NbW₃Se₈ (Pmm2), Mo-on-W substitution (MoW) (site 3 of 3), 1 out of 6 by r2SCAN+rVV10 (remark: doubtful) => density of states within about 0.4 eV of the Fermi level 0.238 states/eV per atom
Nb₆AlIn (Pm3̄), neutral Al vacancy (VAl), 32-atom supercell by DFT-PBE => density of states within about 0.4 eV of the Fermi level 1.250 states/eV per atom